Simulation summary

amorphous InGaZnO4 of low density (5.24 g/cm³), In atom (neighbours O at 2.12, 2.25, 2.26 and 2.38 Å; nearest metal Zn at 2.96 Å; 2.42 Å from the defect) with the most spin in its sphere at an O vacancy holding one H (charge 0; as H on metal; the missing O was bonded to 2 In and 2 Zn; nearest metals In at 2.1 Å, Zn at 2.4 Å, In at 2.4 Å, Zn at 2.6 Å and Ga at 4.1 Å) by LAK on r2SCAN geometries (remark: not checked against measurements; a learned potential made the glass; the isotropic part lacks core polarization; this form is never the stable one in HSE06) → isotropic ¹¹⁵In hyperfine coupling 5376 MHz, principal ¹¹⁵In hyperfine value (smallest in size) 5291 MHz, principal ¹¹⁵In hyperfine value (middle in size) 5300 MHz, principal ¹¹⁵In hyperfine value (largest in size) 5535 MHz
first intermediate in the aqueous cleavage of the Si-C bond of Si(NH2)3-CH2SiH3 (a cluster model of SiCN) by acid hydrolysis with H3O⁺, 3 further explicit waters, etchant at 1 mol/L, associative path; at this point: adduct by ωB97M-V/SMD//B3LYP-D4 → Si-C Wiberg bond order (bond to the leaving group) 0.77, intrinsic atomic orbital charge on the central Si 1.68 e, intrinsic atomic orbital charge on the leaving C -1.11 e, Si-O Wiberg bond order (new bond) 0.74
fragmentation Ti(CH2)(CH3)(a) → Ti(CH3)(a) + CH2(a) on (210)-oriented TiSi with silicon termination (axis convention b < c < a) by harmonic transition-state theory on r2SCAN+rVV10//rev-vdW-DF2 (remark: the same calculation in rev-vdW-DF2 missed its lab check on barriers) → log10 of the forward rate constant in s⁻¹ (200 °C) 4.2, log10 of the forward rate constant in s⁻¹ (300 °C) 5.7, log10 of the forward rate constant in s⁻¹ (400 °C) 6.8, log10 of the backward rate constant in s⁻¹ (300 °C, per site at unit coverages) 8.8
SiOCH model surface of methylated a-SiO2 (2.8 Si-CH3/nm², 1.4 OH/nm²), reaction O-H* + TiI4 → O-TiI3* + HI, 1.45 nm² surface unit cell, gas-phase pressure of 10 Pa by transition-state theory on rev-vdW-DF2//r2SCAN+rVV10 (remark: this method missed its lab check on sticking probabilities; one patch of a glass that a learned potential made; the slab may have a lower form) → log10 of the net rate per site in s⁻¹, ignoring competing reactions (150 °C) 0.1, log10 of the net rate per site in s⁻¹, ignoring competing reactions (250 °C) -0.2, log10 of the net rate per site in s⁻¹, ignoring competing reactions (350 °C) -0.4, log10 of the net rate per site in s⁻¹, ignoring competing reactions (450 °C) -0.4
neutral Cd atom interacting with a neutral Tl atom in vacuum, head-on impact, CM-frame energies, lowest electronic state obtained by scalar-relativistic PBE0 (remark: not checked against measurements; lacks spin-orbit coupling, which matters here) → distance of closest approach (at 1 eV) 2.325 Å, distance of closest approach (at 3 eV) 2.112 Å, distance of closest approach (at 10 eV) 1.837 Å, distance of closest approach (at 30 eV) 1.574 Å, distance of closest approach (at 100 eV) 1.285 Å
gas-phase silylation Ir(acac)(CO)2 + SiHCl3 → Ir(SiCl3)(CO)2 + Hacac, Hacac: acetylacetone (enol), acac: acetylacetonate by ωB97X-D3(BJ) → reaction entropy at 298 K and 1 bar 31.8 J/(mol K), zero-point contribution to the reaction enthalpy 1.4 kJ/mol
gaseous GaC2H9N2 in the saturated vapor over solid Ga2(C2H7N2)2H4 (C2H7N2 has SMILES CN(C)[NH-]), molecular crystal, space group Cc, 2 formula units per primitive cell by r2SCAN+rVV10//rev-vdW-DF2 (remark: the same calculation in rev-vdW-DF2 missed its lab check on differences between like compounds; melting and decomposition are ignored) → mole fraction (at the temperature where the vapor pressure is 1 Torr) 1.4e-07
interstitial-type O defect in an electrode/dielectric/electrode stack of TiN(111) and amorphous HfO2 with 5.2 more O per square nanometre, embedded 2.5 Å in the electrode at interface 1, 8.6×10¹³ cm⁻² by DFT (r2SCAN) (remark: one site in one model; only metastable here; includes a wider rearrangement of the stack; only its sign was checked against measurements) → shift of the electron barrier (positive if the effective work function rises) -0.03 eV
zinc blende GaN co-doped with 16.7% Zn and 16.7% Ti on the cation sites, cell and ions relaxed to zero stress, single Ga32Zn8Ti8N48 SQS cell by DFT (LDA) (remark: not checked against measurements) → energy relative to the wurtzite phase -3.4 meV per formula unit
a Ga dangling bond (backed by two As and one O) with Si in place of the Ga near the interface of Al2O3 on cation-terminated In0.5Ga0.5As(001), 0.4 Å into the In0.5Ga0.5As from interface 1, the upper cation-terminated (001) face of In0.5Ga0.5As against Al2O3 by DFT (r2SCAN) (remark: one site in one model; one charge is only metastable; a nearby site is lower; a lower state of another sort isn't counted; the same calculation in HSE06 missed its lab check) → transition level above valence band of In0.5Ga0.5As (0/-2) 1.24 eV, transition level above valence band of In0.5Ga0.5As (-1/-2) 0.25 eV
MgAl2 (space group I41/amd), (110) top surface, current along [1-10], single crystal with fully diffuse surfaces by r2SCAN + a Boltzmann size-effect model (remark: not checked against measurements; its bulk resistivity comes from a calculation that missed its lab check) → square-wire resistivity at 295 K (5 nm wide) 18.9 μΩ cm, square-wire resistivity at 295 K (10 nm wide) 12.3 μΩ cm, square-wire resistivity at 295 K (20 nm wide) 8.78 μΩ cm
gaseous Fe(CO)3(NH3), name: amminetricarbonyliron by B2GP-PLYP-D3(BJ)//ωB97X-D3(BJ) (remark: not checked against measurements; spin-contaminated; a ground state's spin is unsure) → adiabatic ionization energy 6.31 eV
loss of one H atom from adsorbed CH3CHNHCH3 to the Ru(10-15) surface, leaving CH3CNHCH3* and H* by rev-vdW-DF2 (remark: not checked against measurements) → reaction energy (each species adsorbed separately) -0.10 eV
GeH3F⁺(g) dissociating from its rearranged geometry to GeH2F(g) and H⁺(g) by ωB97M-V//ωB97X-D3(BJ) (remark: not checked against measurements) → dissociation energy at 0 K 6.94 eV
gas-phase dissociative electron attachment e⁻ + Sb(NMe2) → Sb + NMe2⁻ by ωB97M-V//ωB97X-D3(BJ) (remark: not checked against measurements; a ground state's spin is unsure) → thermochemical threshold energy at 0 K 1.41 eV
boron monophosphide (BP) (space group F-43m, No. 216), non-dissociated 60° dislocation, Burgers vector 1/2⟨110⟩, line along ⟨110⟩, glide plane (111), core structure: glide set, with a 5/7 ring and a single period, dipole array with cores 16 Å apart by HSE06 on r2SCAN geometries (remark: this method missed its lab check; the cell has little or no gap, so it may not be converged; an electronic state is unsure; bands overlap or are partly filled) → highest filled level above the bulk valence band (over both cores, with a bulk gap of 1.96 eV) 0.95 eV, lowest empty level above the bulk valence band (over both cores, with a bulk gap of 1.96 eV) 0.95 eV